crystal & symmetry & system & theory & result \\
\hline
tetragonal Al$_{2}$GaInN$_{4}$ & P$\bar{4}$2c, #112 & - & r²SCAN & lattice constant a 4.567 Å; lattice constant c 9.041 Å \\
(11$\bar{2}$0) rhombohedral InHfSe$_{2}$ surface & R3m, #160 & 7.2 Å film & HSE06 & work function 4.1 eV \\
(001) monoclinic Ga$_{2}$IrSc surface & P2$_{1}$/m, #11 & 4.8 Å film & r²SCAN & density of states within about 0.2 eV of the Fermi level 0.622 states/eV per atom \\
Nb2Mo3S7Se3 & Cm & sheet, 1 layer & r2SCAN+D3(BJ) & computed smallest direct gap 0.373 eV \\
(001) monoclinic ZrZn$_{2}$F$_{8}$ surface & C2/m, #12 & 4.3 Å film & PET-MAD-S 1.6 (machine-learned potential) & surface energy 0.3 J/m2 \\
triclinic InSeO₃F & P1̄ & (001) surface plane, 6.5 Å film & vdW-DF3-opt1 & electron affinity 3.9 eV \\
Ti2WSi2 & P4/mbm & neutral W vacancy, 30-atom cell & MGGAC & density of states within about 0.4 eV of the Fermi level 0.442 states/eV per atom \\
triclinic KSO$_{4}$ & P$\bar{1}$, #2 & neutral vacancy on the O sublattice (V$_\text{O}$) (site 1 of 4), 24-atom cell, from the pure elements & PBEsol & defect formation energy -0.3 eV \\